formula; theory; remark; result
GaAs/In0.125Ga0.875As0.625P0.375 grown on GaAs(001); HSE06+SOC; -; "conduction band offset (In0.125Ga0.875As0.625P0.375 relative to GaAs) 0.0616 eV; valence band offset (GaAs relative to In0.125Ga0.875As0.625P0.375) 0.120 eV; calculated Eg(GaAs) 1.30 eV; calculated Eg(In0.125Ga0.875As0.625P0.375) 1.49 eV"
Hg0.5625Mg0.4375Se0.1875Te0.8125/MgS0.3125Se0.125Te0.5625 grown on MgSe0.1875Te0.8125(001); HSE06+SOC; -; "conduction band offset (MgS0.3125Se0.125Te0.5625 relative to Hg0.5625Mg0.4375Se0.1875Te0.8125) 1.20 eV; valence band offset (Hg0.5625Mg0.4375Se0.1875Te0.8125 relative to MgS0.3125Se0.125Te0.5625) 0.676 eV; calculated Eg(Hg0.5625Mg0.4375Se0.1875Te0.8125) 0.943 eV; calculated Eg(MgS0.3125Se0.125Te0.5625) 2.81 eV"
In0.75Al0.1875Ga0.0625As0.9375Sb0.0625/Al0.5Ga0.5Sb on GaSb(001); HSE06+SOC; -; "conduction band offset (Al0.5Ga0.5Sb relative to In0.75Al0.1875Ga0.0625As0.9375Sb0.0625) 1.10 eV; valence band offset (In0.75Al0.1875Ga0.0625As0.9375Sb0.0625 relative to Al0.5Ga0.5Sb) -0.362 eV; calculated Eg(In0.75Al0.1875Ga0.0625As0.9375Sb0.0625) 0.441 eV; calculated Eg(Al0.5Ga0.5Sb) 1.18 eV"
ZnSe/Zn0.625Cd0.375Se on ZnSe(001); HSE06+SOC; -; "conduction band offset (Zn0.625Cd0.375Se relative to ZnSe) -0.416 eV; valence band offset (ZnSe relative to Zn0.625Cd0.375Se) -0.0879 eV; calculated Eg(ZnSe) 2.32 eV; calculated Eg(Zn0.625Cd0.375Se) 1.82 eV"
ZnCdSe (37.5% Zn)/Cd0.4375Mg0.5625S0.4375Se0.125Te0.4375 grown on InP(001); HSE06+SOC; -; "conduction band offset (Cd0.4375Mg0.5625S0.4375Se0.125Te0.4375 relative to Zn0.375Cd0.625Se) 0.599 eV; calculated Eg(Zn0.375Cd0.625Se) 1.62 eV; calculated Eg(Cd0.4375Mg0.5625S0.4375Se0.125Te0.4375) 1.87 eV"
In0.1875Al0.125Ga0.6875As/InGaP (43.75% In) grown on GaAs(001); HSE06+SOC; -; "conduction band offset (In0.4375Ga0.5625P relative to In0.1875Al0.125Ga0.6875As) 0.246 eV; valence band offset (In0.1875Al0.125Ga0.6875As relative to In0.4375Ga0.5625P) 0.480 eV; calculated Eg(In0.1875Al0.125Ga0.6875As) 1.23 eV; calculated Eg(In0.4375Ga0.5625P) 1.95 eV"
GaAsP (81.25% P)/Al0.375Ga0.625As0.125P0.875 grown on GaAs(001); HSE06+SOC; -; "conduction band offset (Al0.375Ga0.625As0.125P0.875 relative to GaAs0.1875P0.8125) -0.109 eV; valence band offset (GaAs0.1875P0.8125 relative to Al0.375Ga0.625As0.125P0.875) 0.234 eV; calculated Eg(GaAs0.1875P0.8125) 1.63 eV; calculated Eg(Al0.375Ga0.625As0.125P0.875) 1.76 eV"
InP/InGaAs (56.25% In) grown on In0.5625Ga0.4375As(001); HSE06+SOC; -; "conduction band offset (In0.5625Ga0.4375As relative to InP) -0.330 eV; valence band offset (InP relative to In0.5625Ga0.4375As) -0.439 eV; calculated Eg(InP) 1.37 eV; calculated Eg(In0.5625Ga0.4375As) 0.596 eV"
InGaP (75% In)/InP grown on InP(001); HSE06+SOC; -; "conduction band offset (InP relative to In0.75Ga0.25P) -0.0421 eV; valence band offset (In0.75Ga0.25P relative to InP) 0.0888 eV; calculated Eg(In0.75Ga0.25P) 1.34 eV; calculated Eg(InP) 1.38 eV"
AlGaSb (12.5% Al)/Al0.125Ga0.875As0.4375Sb0.5625 grown on AlAs0.5Sb0.5(001); HSE06+SOC; -; "conduction band offset (Al0.125Ga0.875As0.4375Sb0.5625 relative to Al0.125Ga0.875Sb) -0.297 eV; valence band offset (Al0.125Ga0.875Sb relative to Al0.125Ga0.875As0.4375Sb0.5625) 0.385 eV; calculated Eg(Al0.125Ga0.875Sb) 0.752 eV; calculated Eg(Al0.125Ga0.875As0.4375Sb0.5625) 0.840 eV"
Al0.4375Ga0.5625As0.75P0.25/Ge grown on AlAs0.75P0.25(110); HSE06+SOC; this method failed a lab check: barrier for electrons; conduction band offset (Ge relative to Al0.4375Ga0.5625As0.75P0.25) -0.296 eV
In0.5Ga0.5P/In0.5Al0.5As0.8125P0.1875 on GaAs(001); HSE06+SOC; -; "conduction band offset (In0.5Al0.5As0.8125P0.1875 relative to In0.5Ga0.5P) 0.0148 eV; valence band offset (In0.5Ga0.5P relative to In0.5Al0.5As0.8125P0.1875) -0.269 eV; calculated Eg(In0.5Ga0.5P) 1.94 eV; calculated Eg(In0.5Al0.5As0.8125P0.1875) 1.69 eV"